DFT results

a-Al2O3/a-In3GaZn2O8 stack, O atom (bonded to 3 Al at 1.83 to 1.93 Å; 4.7 Å from the defect's centre; 4.0 Å into the amorphous Al2O3 from the interface) at an O vacancy (charge +2; 0.4 Å into the amorphous Al2O3 from the interface) in a stack | PBEsol ΔSCF on HSE06 geometries (remark: atoms' shifts narrowly missed their lab check; one small model of the interface; includes a wider rearrangement of the stack) | final-state term in ΔEB(O 1s), taking the interior mean of the defect-free amorphous Al2O3 as zero -0.16 eV
hydroxyl-terminated wurtzite ZnO(0001) with bridging OH at a surface density of 5.6 nm⁻², O atom (in HOZn; bonded to H and Zn, and to Zn of the surface) of the adsorbed product of the step O-ZnEt* + OH → O-Zn(OH)* + Et (earlier: ZnEt2 binds at O-H and loses Et as C2H6), coverage 0.92 per nm² | r2SCAN ΔSCF on r2SCAN+rVV10 geometries (remark: its lab check passed, but had no case like this; the slab has an unscreened polarization field; the product may have lower forms) | core-hole screening contribution to the O 1s BE shift relative to the substrate signal 1.18 eV